According to DFT (r2SCAN), the As vacancy complexed with a B-for-Ga substitution (VAs–BGa) in zinc-blende gallium(III) arsenide (charge state +3) (remark: such values missed their lab check; one k-point can split like atoms by about 0.3 eV) has an initial-state As 3d core-level binding-energy shift relative to the perfect crystal, averaged over 3 atoms 2.7 Å from the defect center of 0.93 eV and an initial-state As 3d core-level binding-energy shift relative to the perfect crystal, averaged over 2 atoms 4.3 Å from the defect center of 0.76 eV.